DFT results

Task: estimate the PBE result for a neutral Sb_P center (site 2 of 3) in In6P3AsSb2 (P3m1) (36 atoms per supercell, pure elements as reference) (remark: doubtful).
Answer: defect formation energy 0.16 eV

Task: estimate the PBE result for In5AsSb4 (I-4m2).
Answer: energy of formation -0.13 eV per atom

Task: estimate the LDA result for the (010) facet of marcasite-type NiSb2 (12.7 Å thick film).
Answer: density of states within about 0.2 eV of the Fermi level 0.527 states/eV per atom

Q: What does PBE give for a neutral Va_O center (next to 1 W) in MoWO6 (P4mm) (-1.5% biaxial (001) strain, 32-atom supercell, elemental reference states)?
A: The defect formation energy is 3.10 eV.

Q: What does PBE+D3(BJ) give for the (001) surface of AuIn4 (Ccce) (9.6 Å film) (remark: doubtful: it includes the strain energy of another functional's geometry)?
A: The surface energy is 0.86 J/m².

Task: estimate the PBE0@PBE result for Na2GaAlO4 (C2/m).
Answer: theoretical widest gap near the Fermi level 6.280 eV and theoretical gap between filled and empty levels 6.280 eV

Q: What does PET-OMAD-S (machine-learned potential) give for MoSiC2 (P-4m2)?
A: The shear modulus (Hill average) is 50.41 GPa, the Young's modulus (Hill average) is 140.3 GPa, the elastic constant C11 is 282.4 GPa, the elastic constant C12 is 143.3 GPa, the elastic constant C13 is 194.0 GPa and the elastic constant C33 is 340.5 GPa.

Q: What does PBE+D3(BJ) give for NbTaPdS6 (Cm)?
A: The lattice constant a is 11.56 Å, the lattice constant b is 3.240 Å, the lattice constant c is 9.821 Å, the density is 5.694 g/cm³, the mean distance to the nearest neighbour is 2.402 Å and the β of the conventional cell is 114.7 °.

Q: What does PET-OMat-S (machine-learned potential) give for the (010) surface of PdNiGeSi (Pmn21) (11.4 Å film)?
A: The surface energy is 1.19 J/m².

Task: estimate the PBEsol result for Zn2SiGeN4 (Pc).
Answer: volume 10.8 Å³ per atom

Q: What does HSE03 give for the (11-20) facet of B2PSb (P3m1) (8.7 Å thick film)?
A: The theoretical band gap is 0.77 eV.

Q: What does PBE+D3(BJ) give for the (001) facet of Hg2P3Cl (C2/c) (15.0 Å thick film) (remark: doubtful: it includes the strain energy of another functional's geometry)?
A: The surface energy is 0.85 J/m².

Task: estimate the PBEsol result for the (001) facet of GeSiN2O (P2_1) (19.3 Å thick film).
Answer: surface energy 1.58 J/m²

Task: estimate the PBE result for the (0001) facet of β-Si3N4 (4.4 Å thick film).
Answer: surface energy 2.83 J/m²
Experiment gives Si3N4 (phase not stated) a mean surface energy of 1.8 J/m² (clean powder).

Q: What does PBE+D3(BJ) give for a neutral S_i center in SnTi3S8 (P-3m1) (supercell of 36 atoms) (remark: doubtful: the average over energy may be far from the value at the Fermi level itself, and can even change the other way)?
A: The density of states within about 0.4 eV of the Fermi level is 0.153 states/eV per atom.

Q: What does r²SCAN give for a P_S center (site 4 of 4) in aktashite (Hg3Cu6As4S12) (sublattice concentration 1/12) (remark: doubtful: it includes the strain energy of another functional's geometry)?
A: The substitution energy is 0.85 eV.

Q: What does r2SCAN0 give for Ti3ZrO8 (P2/m)?
A: The theoretical widest gap near the Fermi level is 4.559 eV and the theoretical gap between filled and empty levels is 4.559 eV.

Q: What does r²SCAN give for the (001) surface of W3Mo2 (C2/m) (5.0 Å film)?
A: The mean distance to the nearest neighbour is 2.596 Å, the distance between the film's outermost nuclei is 3.671 Å and the shortest distance between two atoms is 2.583 Å.

Task: estimate the MACE-MPA-0 (machine-learned potential) result for Fe substituting for Ni in Ni (Fm-3m) (1 in 27).
Answer: substitution energy -0.30 eV

Task: estimate the LDA result for a neutral Va_S center (site 4 of 6) in ZnCd5S6 (P3m1) (48 atoms per supercell, pure elements as reference) (remark: doubtful: it includes the strain energy of another functional's geometry).
Answer: defect formation energy 3.91 eV

Task: estimate the PBEsol result for a sheet of SnSSe.
Answer: electron affinity 5.32 eV

Task: estimate the PW91 result for a Si_Sb center (next to 6 Se) in a sheet of Sb2Se2Te (in-plane strain εxx = εyy = -1.6%, 7.14% Si) (remark: doubtful).
Answer: work function 4.72 eV

Task: estimate the SevenNet-0 (machine-learned potential) result for the (100) facet of VS (Pnma) (11.7 Å thick film).
Answer: surface energy 1.02 J/m²

Task: estimate the PBEsol result for the (11-20) facet of Al2AsSb (R3m) (14.6 Å thick film).
Answer: ionization potential 4.93 eV